amorphous SiO$_{2}$ surface with 4.1 OH groups per square nanometer, reaction O-H* + SiMe4 → O-SiMe3* + CH4 (first ligand exchange), 1.45 nm² supercell; r2SCAN+rVV10 (remark: one patch of a glass that a learned potential made; the reference surface relaxed to a lower form); outward dipole of the supercell after the reaction and removal of any gaseous by-product, minus that of the pre-reaction surface: 0.14 e Å